When F2IO2Tl (Pca21, no. 29) is calculated with DFT (r2SCAN), the mean Tl Bader volume is 29.7 Å³, the mean I Bader volume is 15.9 Å³, the mean O Bader volume is 17.5 Å³ and the mean F Bader volume is 15.9 Å³. When yttrium silver fluoride (YAgF4) (Pnma, no. 62) is calculated with DFT (r2SCAN), the mean Ag Bader volume is 18.1 Å³, the mean Y Bader volume is 11.5 Å³ and the mean F Bader volume is 12.1 Å³. When Zr3Ir2Cu (Cmmm) is calculated with DFT (r2SCAN), the mean Zr Bader volume is 13.4 Å³, the mean Ir Bader volume is 24.3 Å³ and the mean Cu Bader volume is 17.2 Å³. When AsBa2GaN (P21/m, no. 11) is calculated with r2SCAN+rVV10, the mean Ba Bader volume is 28.3 Å³, the mean Ga Bader volume is 18.7 Å³, the mean As Bader volume is 36.4 Å³ and the mean N Bader volume is 18.1 Å³. We ran DFT (r2SCAN) on the Lu-Ir-Zn compound LuIrZn4 (F-43m, no. 216) and found that its mean Lu Bader volume is 13.3 Å³, its mean Ir Bader volume is 23.4 Å³ and its mean Zn Bader volume is 13.0 Å³. When thallium manganese bromide (Tl2MnBr5) (Cm, no. 8) is calculated with r2SCAN+U+rVV10, the mean Tl Bader volume is 32.6 Å³, the mean Mn Bader volume is 12.2 Å³ and the mean Br Bader volume is 34.7 Å³. When potassium neptunium vanadium sulfide (K3NpV2S6) (C2/m, no. 12) is calculated with DFT (r2SCAN), the mean K Bader volume is 20.4 Å³, the mean Np Bader volume is 19.2 Å³, the mean V Bader volume is 10.9 Å³ and the mean S Bader volume is 28.4 Å³. We ran r2SCAN+rVV10 on C6H6N9Na3O3 (P-62c) and found that its mean Na Bader volume is 8.5 Å³, its mean C Bader volume is 5.8 Å³, its mean O Bader volume is 19.2 Å³, its mean N Bader volume is 16.9 Å³ and its mean H Bader volume is 2.1 Å³. We ran DFT (r2SCAN) on Hf2TiCo2Si3 (Cmcm) and found that its mean Hf Bader volume is 13.8 Å³, its mean Ti Bader volume is 11.3 Å³, its mean Co Bader volume is 13.8 Å³ and its mean Si Bader volume is 16.7 Å³. We ran DFT (r2SCAN) on the Ti-Mn-Sn compound Ti8MnSn2 (Immm, no. 71) and found that its mean Ti Bader volume is 13.8 Å³, its mean Mn Bader volume is 21.7 Å³ and its mean Sn Bader volume is 29.9 Å³. We ran DFT (r2SCAN) on zirconium manganese iridium silicide (Zr2MnIr3Si4) (P-4m2, no. 115) and found that its mean Zr Bader volume is 14.0 Å³, its mean Mn Bader volume is 11.3 Å³, its mean Ir Bader volume is 24.4 Å³ and its mean Si Bader volume is 10.9 Å³. We ran DFT (r2SCAN) on nickel aluminum arsenide (Ni14AlAs) (P4/mmm, no. 123) and found that its mean Ni Bader volume is 11.0 Å³, its mean Al Bader volume is 5.0 Å³ and its mean As Bader volume is 13.8 Å³. We ran DFT (r2SCAN) on the Ir-Zn-Al compound IrZn2Al (I4/mmm, no. 139) and found that its mean Ir Bader volume is 24.0 Å³, its mean Zn Bader volume is 12.3 Å³ and its mean Al Bader volume is 6.1 Å³. We ran DFT (r2SCAN) on Zr4ZnAlC2 (P-6m2) and found that its mean Zr Bader volume is 14.5 Å³, its mean Zn Bader volume is 24.8 Å³, its mean Al Bader volume is 26.0 Å³ and its mean C Bader volume is 14.5 Å³. We ran DFT (r2SCAN) on iridium(III) sulfide (R-3c, no. 167) and found that its mean Ir Bader volume is 15.8 Å³ and its mean S Bader volume is 16.8 Å³. When yttrium nickel boride (YNi2B2) (C2/c, no. 15) is calculated with DFT (r2SCAN), the mean Y Bader volume is 14.2 Å³, the mean Ni Bader volume is 13.2 Å³ and the mean B Bader volume is 9.7 Å³. When AgB2O4 (I-42d, no. 122) is calculated with DFT (r2SCAN), the mean Ag Bader volume is 17.8 Å³, the mean B Bader volume is 1.2 Å³ and the mean O Bader volume is 12.0 Å³. We ran DFT (r2SCAN) on aluminum titanium tantalum oxide (AlTiTaO6) (P-31c, no. 163) and found that its mean Al Bader volume is 3.1 Å³, its mean Ti Bader volume is 6.7 Å³, its mean Ta Bader volume is 9.0 Å³ and its mean O Bader volume is 11.9 Å³. We ran DFT (r2SCAN) on silver copper sulfide (Ag5CuS3) (C2/m, no. 12) and found that its mean Ag Bader volume is 19.9 Å³, its mean Cu Bader volume is 14.9 Å³ and its mean S Bader volume is 21.5 Å³. We ran DFT (r2SCAN) on Ca2NiIrN2 (P42/mnm) and found that its mean Ca Bader volume is 12.5 Å³, its mean Ni Bader volume is 16.7 Å³, its mean Ir Bader volume is 25.9 Å³ and its mean N Bader volume is 12.9 Å³. We ran DFT (r2SCAN) on AuS3Se2Y6 (C2/m, no. 12) and found that its mean Y Bader volume is 15.6 Å³, its mean Au Bader volume is 35.7 Å³, its mean Se Bader volume is 30.9 Å³ and its mean S Bader volume is 28.0 Å³. When YNp5P6 (C2/m) is calculated with DFT (r2SCAN), the mean Y Bader volume is 15.4 Å³, the mean Np Bader volume is 21.3 Å³ and the mean P Bader volume is 27.4 Å³. We ran DFT (r2SCAN) on Sr2Pd3In (R-3m) and found that its mean Sr Bader volume is 18.7 Å³, its mean Pd Bader volume is 24.0 Å³ and its mean In Bader volume is 22.1 Å³. When lithium ytterbium aluminum fluoride (LiYbAlF6) (P-31c, no. 163) is calculated with DFT (r2SCAN), the mean Li Bader volume is 2.8 Å³, the mean Yb Bader volume is 15.6 Å³, the mean Al Bader volume is 3.0 Å³ and the mean F Bader volume is 14.3 Å³. When thallium silver actinium bromide (TlAgAcBr5) (C2/c, no. 15) is calculated with r2SCAN+rVV10, the mean Tl Bader volume is 32.8 Å³, the mean Ag Bader volume is 23.9 Å³, the mean Ac Bader volume is 25.6 Å³ and the mean Br Bader volume is 40.4 Å³. When the Ti-Ir-Sn compound Ti6IrSn (Amm2, no. 38) is calculated with DFT (r2SCAN), the mean Ti Bader volume is 13.2 Å³, the mean Ir Bader volume is 29.7 Å³ and the mean Sn Bader volume is 27.5 Å³. We ran DFT (r2SCAN) on the Y-Pt-Sn compound Y2PtSn (P21/m, no. 11) and found that its mean Y Bader volume is 16.5 Å³, its mean Pt Bader volume is 32.5 Å³ and its mean Sn Bader volume is 34.9 Å³. When the Dy-Ni-Pb compound Dy5NiPb3 (P63/mcm, no. 193) is calculated with DFT (r2SCAN), the mean Dy Bader volume is 19.4 Å³, the mean Ni Bader volume is 23.1 Å³ and the mean Pb Bader volume is 40.0 Å³. We ran r2SCAN+U+rVV10 on Rb3V2Cl9 (P63/mmc) and found that its mean Rb Bader volume is 27.2 Å³, its mean V Bader volume is 9.3 Å³ and its mean Cl Bader volume is 29.7 Å³. When AlCa2Na5O16P4 (Cc, no. 9) is calculated with DFT (r2SCAN), the mean Na Bader volume is 8.7 Å³, the mean Ca Bader volume is 12.0 Å³, the mean Al Bader volume is 3.5 Å³, the mean P Bader volume is 2.8 Å³ and the mean O Bader volume is 16.7 Å³. When the Zr-Co-Ni compound ZrCoNi2 (P4/mmm, no. 123) is calculated with DFT (r2SCAN), the mean Zr Bader volume is 12.0 Å³, the mean Co Bader volume is 13.0 Å³ and the mean Ni Bader volume is 13.1 Å³. We ran DFT (r2SCAN) on the La-Pt-Cu compound LaPtCu4 (P-6m2, no. 187) and found that its mean La Bader volume is 20.7 Å³, its mean Pt Bader volume is 20.6 Å³ and its mean Cu Bader volume is 14.0 Å³.